At the LAK on r2SCAN geometries level, an O atom (bonded to 3 Ga; 3.39 Å from the defect) at an O vacancy (charge 0; the missing O was bonded to 1 In, 1 Ga and 1 Zn; nearest metals In at 1.5 Å, Zn at 1.7 Å, Ga at 2.7 Å, Zn at 2.9 Å and Zn at 3.5 Å) in amorphous InGaZnO4 of low density (4.75 g/cm³) (remark: such values missed their lab check; a learned potential made the glass; includes a lasting rearrangement of the glass) shows a ¹⁷O quadrupole coupling constant (C_Q) of 3.01 MHz.